DFT results

crystal, space group, case, functional, remark, result
Pt5B2, "P-1, triclinic", "neutral Pt interstitial (Pt_{i}), 28-atom cell", r²SCAN, doubtful: the result may have an error that comes from the set-up or the analysis, largest shift of a host atom 2.118 Å
Sn5BiSe6, "C2/m, monoclinic", -, vdW-DF-C09, doubtful: it includes the strain energy of another functional's geometry, energy of formation -0.47 eV per atom
Hf2TaIr, P4/mmm, "neutral Ta-on-Ir antisite, 32-atom cell, from the pure elements", r²SCAN, -, defect formation energy 2.84 eV
Rh7Ga, "Fm-3m, cubic", "Al atom occupying a Ga lattice site (Al_{Ga}), 1 in 4", HSE12s, -, density of states within about 0.4 eV of the Fermi level 0.632 states/eV per atom
ilmenite-type ZnSnO3, R-3, "Cd substituting for Sn, 1 in 8", r²SCAN, -, substitution energy 5.05 eV
RhAuCuZn, "F-43m, cubic", "neutral Rh monovacancy (V_{Rh}), 32-atom cell", TASK, -, density of states within about 0.4 eV of the Fermi level 0.297 states/eV per atom
Cs2ZrBr5I, "I4mm, tetragonal", "Rb atom occupying a Cs lattice site (Rb_{Cs}), 1 in 8", PBEsol, -, substitution energy 0.27 eV
GdNbO4 (010), "P2/c, monoclinic", 10.9 Å film, r²SCAN, -, electron affinity 3.56 eV
Lu2ZrO5 (001), "Cmcm, orthorhombic", 16.1 Å film, mBEEF, doubtful: it includes the strain energy of another functional's geometry, surface energy 1.35 J/m²
Ga2SnBi2, I4/mmm, -, HSE12s, -, density of states within about 0.4 eV of the Fermi level 0.473 states/eV per atom
CoV (110), "Pm-3m, cubic", 8.1 Å film, SevenNet-l3i5 (machine-learned potential), -, surface energy 2.41 J/m²
TaB2, "I4_1/amd, tetragonal", -, r²SCAN, -, density of states within about 0.2 eV of the Fermi level 0.290 states/eV per atom
CrV2MoN4, P3m1, "(11-20) surface, 4.1 Å film", HSE06, -, theoretical band gap 0.00 eV
CaTi2O4, "Cmcm, orthorhombic", "Bi atom occupying a Ca lattice site (Bi_{Ca}), 1 in 6", r²SCAN+D3(BJ)-ATM, -, density of states within about 0.4 eV of the Fermi level 0.430 states/eV per atom
Ba7Sr4Ca, "P-3m1, trigonal", -, PBEsol, without LO-TO splitting, top optical phonon 107 cm⁻¹
Ti4Fe2As3, "Amm2, orthorhombic", -, PBEsol, without LO-TO splitting, top optical phonon 367 cm⁻¹
Sc2Zr3TiNb2C8, "C2/m, monoclinic", -, PET-OMAD-S (machine-learned potential), -, volume 11.7 Å³ per atom
Pd3In, Pm-3m, -, r²SCAN, -, volume 16.1 Å³ per atom
NaPSe3 (010), "C2/m, monoclinic", 7.7 Å film, HSE06, -, surface energy 0.16 J/m²
MgLaSn6, "P4/mmm, tetragonal", -, r²SCAN, -, density of states within about 0.4 eV of the Fermi level 0.418 states/eV per atom
rutile RuO2, -, "Co atom occupying a Ru lattice site (Co_{Ru}), 25% Co", r²SCAN, -, lattice constant a 4.432 Å; lattice constant c 3.037 Å; mean distance from the doped site to its 6 nearest neighbours 1.905 Å; change in volume per atom -4.324 %
Sc3Rh (010), "Pnma, orthorhombic", 4.2 Å film, r²SCAN, -, mean distance to the nearest neighbour 2.531 Å; distance between the film's outermost nuclei 3.140 Å; shortest distance between two atoms 2.480 Å
pyrite-type SiN2, -, -, HSE12, -, theoretical widest gap near the Fermi level 7.228 eV; theoretical gap between filled and empty levels 7.228 eV
Sr2ScBiO6, "P2_1/c, monoclinic", "Ba atom occupying a Sr lattice site (Ba_{Sr}), 1 in 8", LDA, doubtful: it includes the strain energy of another functional's geometry, substitution energy 0.24 eV
Y2Sc4Sn3O2 (101), "I4/mmm, tetragonal", 8.5 Å film, optB88-vdW, -, ionization potential 2.59 eV
Hf2Ga2Al, "Fdd2, orthorhombic", "neutral Ga-on-Al antisite defect (Ga_{Al}), 30-atom cell", r²SCAN, -, density of states within about 0.4 eV of the Fermi level 0.450 states/eV per atom
titanite-type CaGe2O5, "C2/c, monoclinic", "P atom occupying a Ge lattice site (P_{Ge}) (6-fold site), 1 in 8", HSE06, "doubtful: the cells may differ in a second way, such as a distortion that only some of them made, so their differences needn't come from the stated change", theoretical widest gap near the Fermi level 4.066 eV
La2HfZrO7, "Imma, orthorhombic", -, DD-RSH-CAM, -, theoretical widest gap near the Fermi level 7.046 eV; theoretical gap between filled and empty levels 7.046 eV
HfZrAg, "I4mm, tetragonal", -, rev-vdW-DF2, -, density of states within about 0.2 eV of the Fermi level 0.531 states/eV per atom; mean Fermi velocity 4.297 10⁵ m/s
ordered CdSe0.75Te0.25, "Pm, monoclinic", -, PBEsol, -, theoretical widest gap near the Fermi level 0.302 eV; theoretical gap between filled and empty levels 0.302 eV
CaNi4Si6, I-42m, -, r²SCAN, -, density of states within about 0.4 eV of the Fermi level 0.322 states/eV per atom
Mg2Co3Ga, P63/mmc, "(10-10) surface, 4.2 Å film", HSE06, doubtful, work function 3.24 eV